DFT results

At the r2SCAN+rVV10 level, monoclinic Ni2IrPt2 (space group #12) shows a bulk modulus K of 267 GPa.